formula; symmetry; method; remark; result
CuInBi; P6_3mc, hexagonal; GGA-PBEsol; -; min. optical phonon freq. at Γ (imag. as negative) 39.90 cm⁻¹
C2F4S2; P21/c; rVV10; without LO-TO splitting; highest phonon wavenumber at q = 0 (without LO–TO splitting) 1057 cm⁻¹